Computed values

| Compound | Symmetry | System | Method | non-4f unpaired-electron count for net charge +1 | non-4f unpaired-electron count for net charge -1 | non-4f unpaired-electron count for net charge -2 |
|---|---|---|---|---|---|---|
| NdOCl | P4/nmm | Fe on Nd's site | r2SCAN with HSE06 band edges | 4 | 4 | 3 |